Task: estimate the HSE06-D3(BJ) result for the band of the O-H stretch of weakly hydrogen-bonded OH bonded to Si (one mode per cell) at the reacting site before the step O-HfBr3* + H2S → O-HfBr2(SH)* + HBr (earlier: HfBr4 binds at O-H and loses Br as HBr) on OH-terminated α-cristobalite SiO2(101) with 4.9 single Si-OH groups per nm² (A_cell = 1.6 nm²).
Answer: average bond length for the stretching mode 0.966 Å